Ba$_2$FeIO$_6$ (Cm, No. 8) / r2SCAN / net magnetization: 0.00 μ_B/atom
Bi$_2$InSe$_4$I (R3m, No. 160) / r2SCAN+rVV10 / net magnetization: 0.00 μ_B/atom
LuBC (Cmcm, No. 63) / r2SCAN+rVV10 / net magnetization: 0.00 μ_B/atom
Re$_2$Cu (P6$_3$/mmc, No. 194) / PBE / net magnetization: 0.00 μ_B/atom
WTeBr$_4$ (I4, No. 79) / r2SCAN+D4 / net magnetization: 0.00 μ_B/atom
Li$_2$Si$_6$O$_{13}$ (Ccc2, No. 37) / r2SCAN+rVV10 / net magnetization: 0.00 μ_B/atom
BiSI (Pmmn) / r2SCAN+D4 / net magnetization: 0.00 μ_B/atom
Ca4RuRh2H12 (I4/mmm) / r2SCAN / net magnetization: 0.00 μ_B/atom
KHg2Ga2 (I4/mmm) / PBE / net magnetization: 0.00 μ_B/atom
K4ZnAs2 (R-3m) / r2SCAN / net magnetization: 0.00 μ_B/atom
Cs$_2$TlAlCl$_6$ (Fm$\bar{3}$m, No. 225) / r2SCAN+rVV10 / net magnetization: 0.00 μ_B/atom
Cs$_2$CdI$_2$Cl$_2$ (I4/mmm, No. 139) / r2SCAN+rVV10 / net magnetization: 0.00 μ_B/atom